PBEsol gives tungsten replacing molybdenum (WMo) (site 1 of 4) in TaMo3 (space group P4/mmm) (1-in-24 replacement) a substitutional energy of 0.18 eV.

r2SCAN+D3(BJ)-ATM predicts that sulfur replacing arsenic (SAs) (site 4 of 7) in ordered InP0.125As0.875 (space group Cm) (1-in-21 replacement) (remark: doubtful) has a substitutional energy of -0.13 eV.

HSE06 gives lead replacing tin (PbSn) in SnHgS2 (space group P-3m1) (1-in-9 replacement) (remark: doubtful: it includes the strain energy of another functional's geometry) a substitutional energy of 1.47 eV.

r²SCAN predicts that aluminum replacing zinc (AlZn) in Ba2ZnSi3 (space group Fmmm) (1-in-4 replacement) has a substitutional energy of 0.29 eV.

SOGGA gives nickel replacing cobalt (NiCo) in Ru3CoRh2Al6 (space group Cmmm) (1-in-4 replacement) a substitutional energy of -0.32 eV.

HSE06 gives iron replacing iridium (FeIr) (4-fold site) in Ca2Ir3PtSi4 (space group C222) (1-in-9 replacement) a substitutional energy of 2.50 eV.

PET-MAD-S 1.6 (machine-learned potential) predicts that copper replacing platinum (CuPt) in BaPt4Ge12 (space group Im-3) (1-in-8 replacement) has a substitutional energy of 1.75 eV.

PET-MAD-S 1.6 (machine-learned potential) predicts that selenium replacing sulfur (SeS) (site 3 of 6) in HfTaSnS6 (space group P3m1) (1-in-24 replacement) (remark: doubtful: it includes the strain energy of another functional's geometry) has a substitutional energy of 0.27 eV.

r²SCAN gives cadmium replacing indium (CdIn) (site 1 of 2) in Ag2In (space group P-62m) (1-in-9 replacement) (remark: doubtful: the k-mesh, or the interpolation on it, may be too coarse) a substitutional energy of -0.25 eV.

PBEsol predicts that silver replacing copper (AgCu) in UCuAs2 (space group P4/nmm) (1-in-8 replacement) has a substitutional energy of 0.54 eV.

PBEsol gives lead replacing tin (PbSn) (site 1 of 2) in ordered Sn0.25Si0.25Ge0.5 (space group Pmc2_1) (1-in-8 replacement) a substitutional energy of 0.62 eV.

SevenNet-l3i5 (machine-learned potential) gives Cu substituting for Ni in CoNi2Al4 (space group R-3m) (1 in 8) a substitutional energy of 0.99 eV.

r²SCAN predicts that indium replacing silicon (InSi) (site 2 of 7) in ordered Ge3.5Si3.5C (space group P1) (1-in-14 replacement) (remark: doubtful) has a substitutional energy of 1.05 eV.

LDA predicts that Ge substituting for Al (site 5 of 5) in In2GaAl5As8 (space group Pm) (1 in 10) (remark: doubtful: it includes the strain energy of another functional's geometry) has a substitutional energy of 1.64 eV.

HSE06 predicts that Cd substituting for Zn in LiNbO3-type ZnTiO3 (space group R3c) (1 in 8) (remark: doubtful: it includes the strain energy of another functional's geometry) has a substitutional energy of 1.07 eV.

MACE-MPA-0 (machine-learned potential) predicts that aluminum replacing vanadium (Al_V) in AlB2-type VB2 (space group P6/mmm) (1-in-8 replacement) has a substitutional energy of 2.63 eV.

r²SCAN gives copper replacing gold (CuAu) in FrKAu4P2 (space group I-4m2) (1-in-16 replacement) a substitutional energy of 0.32 eV.

r²SCAN predicts that copper replacing silicon (CuSi) in alpha-Pt2Si (1-in-8 replacement) (remark: doubtful: the cell's symmetry or starting geometry may have kept it from a lower structure) has a substitutional energy of 1.52 eV.

r2SCAN+rVV10 gives Bi substituting for Cr in 2H-CrS2 (space group P63/mmc) (1 in 8) (remark: doubtful) a substitutional energy of 4.35 eV.

rVV10 predicts that chromium replacing molybdenum (CrMo) (site 3 of 4) in ordered MoS0.5Se1.5 (space group Pmm2) (1-in-8 replacement) has a substitutional energy of 0.79 eV.

r²SCAN gives aluminum replacing boron (AlB) in Ca3BSbO3 (space group P6_3/mmc) (1-in-6 replacement) a substitutional energy of 1.01 eV.

HSE06 predicts that cobalt replacing chromium (CoCr) in CrIr7 (space group Fm-3m) (1-in-4 replacement) (remark: doubtful: the cells may be in different spin or electronic states, so their differences needn't come from the stated change) has a substitutional energy of 0.37 eV.

r²SCAN predicts that molybdenum replacing tungsten (MoW) in WZn6 (space group Fm-3m) (1-in-4 replacement) has a substitutional energy of -0.48 eV.

MACE-MPA-0 (machine-learned potential) predicts that C substituting for Zn in stannite Cu2ZnGeS4 (space group I-42m) (1 in 5) has a substitutional energy of 5.53 eV.

PBEsol predicts that platinum replacing cobalt (PtCo) in ThCoSb (space group F-43m) (1-in-8 replacement) has a substitutional energy of -0.70 eV.

HSE06 predicts that ruthenium replacing iridium (RuIr) in IrNi7 (space group Fm-3m) (1-in-4 replacement) (remark: doubtful: the cell isn't fully relaxed) has a substitutional energy of 1.84 eV.

r²SCAN predicts that bromine replacing tellurium (BrTe) in CuSbTe (space group P2_13) (1-in-8 replacement) has a substitutional energy of -0.12 eV.

HSE06 gives manganese replacing nickel (MnNi) in ScNi6Si6 (space group P-31m) (1-in-18 replacement) a substitutional energy of 2.16 eV.

HSE06 gives P substituting for N in Sr3MnN3 (space group P63/m) (1 in 12) (remark: doubtful: it includes the strain energy of another functional's geometry) a substitutional energy of 0.20 eV.

optPBE-vdW gives arsenic replacing sulfur (AsS) (next to 2 Hg and 4 Mg) in ordered Mg0.75Hg0.25S (space group Cmmm) (1-in-16 replacement) (remark: doubtful: it includes the strain energy of another functional's geometry) a substitutional energy of 2.49 eV.

r²SCAN gives Ga substituting for Al (5-fold site) in LaCoAl6 (space group P4/mmm) (1 in 24) a substitutional energy of -0.57 eV.

SG4 gives Zn substituting for Ag (site 3 of 4) in Ag2TeS (space group P1) (1 in 16) (remark: doubtful: it includes the strain energy of another functional's geometry) a substitutional energy of 0.18 eV.